Calculations on rhombohedral RbOsF6 (space group R-3) with r2SCAN yield an energy separation to the next conduction band of the same spin of 0.01 eV and an energy offset ΔE to the next same-spin valence band of 0.00 eV.